DFT results

r²SCAN+U gives KPuF₄ [P4/mmm, no. 123] a magnitude of the spin contribution to the plutonium magnetic moment in the presence of SOC of 4.32 Bohr magnetons. r²SCAN gives K3Ca2HfO6 [C2/m] a magnitude of the spin contribution to the oxygen magnetic moment in the presence of SOC of 0.16 Bohr magnetons and a net μ_spin (SOC) of 0.99 μB per formula unit. r²SCAN predicts that NiRh₃Ir₃ [P6₃/m, no. 176] has a magnitude of the spin contribution to the nickel magnetic moment in the presence of SOC of 0.69 Bohr magnetons, a magnitude of the spin contribution to the rhodium magnetic moment in the presence of SOC of 0.23 Bohr magnetons, a magnitude of the spin contribution to the iridium magnetic moment in the presence of SOC of 0.24 Bohr magnetons and a net μ_spin (SOC) of 2.05 μB per formula unit. r²SCAN predicts that WCo7 [P-6m2] has a magnitude of the spin contribution to the tungsten magnetic moment in the presence of SOC of 0.47 Bohr magnetons and a net μ_spin (SOC) of 8.98 μB per formula unit. r²SCAN+U gives CsPu₃F₁₀ [C2/m, no. 12] a magnitude of the spin contribution to the plutonium magnetic moment in the presence of SOC of 4.25 Bohr magnetons and a net μ_spin (SOC) of 14.55 μB per formula unit. r²SCAN predicts that UScPt6 [P4/mmm] has a magnitude of the spin contribution to the uranium magnetic moment in the presence of SOC of 1.31 Bohr magnetons. r²SCAN+U+rVV10 gives Tl2SrMnCl6 [R-3] a magnitude of the spin contribution to the manganese magnetic moment in the presence of SOC of 4.49 Bohr magnetons. r²SCAN+rVV10 gives RbTl₃Pu₂Se₆ [C2/m, no. 12] a magnitude of the spin contribution to the plutonium magnetic moment in the presence of SOC of 4.31 Bohr magnetons and a net μ_spin (SOC) of 0.17 μB per formula unit. r²SCAN gives Fe₄Pt [I4/m, no. 87] a magnitude of the spin contribution to the iron magnetic moment in the presence of SOC of 2.95 Bohr magnetons, a magnitude of the spin contribution to the platinum magnetic moment in the presence of SOC of 0.54 Bohr magnetons and a net μ_spin (SOC) of 11.84 μB per formula unit. r²SCAN+U gives RaCr2(P2O7)2 [P-1] a magnitude of the spin contribution to the chromium magnetic moment in the presence of SOC of 2.42 Bohr magnetons. r²SCAN+U gives Pb4MnSb3O13 [Cm] a magnitude of the spin contribution to the manganese magnetic moment in the presence of SOC of 3.41 Bohr magnetons. r²SCAN gives Th₄NpS₁₀ [I4/m, no. 87] a magnitude of the spin contribution to the neptunium magnetic moment in the presence of SOC of 2.82 Bohr magnetons. r²SCAN+rVV10 gives CeHICl [P-3m1] a magnitude of the spin contribution to the cerium magnetic moment in the presence of SOC of 0.92 Bohr magnetons and a net μ_spin (SOC) of 0.99 μB per formula unit. r²SCAN predicts that TiTa3 [Fm-3m] has a magnitude of the spin contribution to the titanium magnetic moment in the presence of SOC of 0.75 Bohr magnetons, a magnitude of the spin contribution to the tantalum magnetic moment in the presence of SOC of 0.17 Bohr magnetons and a net μ_spin (SOC) of 1.15 μB per formula unit. r²SCAN predicts that VFe₁₄Ir [Cmmm, no. 65] has a magnitude of the spin contribution to the vanadium magnetic moment in the presence of SOC of 1.92 Bohr magnetons, a magnitude of the spin contribution to the iron magnetic moment in the presence of SOC of 2.78 Bohr magnetons, a magnitude of the spin contribution to the iridium magnetic moment in the presence of SOC of 0.67 Bohr magnetons and a net μ_spin (SOC) of 35.35 μB per formula unit. r²SCAN+U predicts that Ba₂NbWO₆ [Fm-3m, no. 225] has a magnitude of the spin contribution to the tungsten magnetic moment in the presence of SOC of 1.31 Bohr magnetons.